DFT results

O at the asymmetric 52.2° grain boundary (3 -4 0)/(2 -11 10) (Σ75) in CsCl-type NiAl (lowest arrangement found, 1.63 solute atoms per nm²) was studied in PBEsol (remark: not checked against measurements; the solute changed the boundary's structure; counted from an added atom in the bulk, though it's lower there on a host's site; a lower structure may exist; may depend on the cell's size), where its segregation energy from an interstitial site in bulk NiAl (negative if bound) (mean per solute atom) equals -2.45 eV.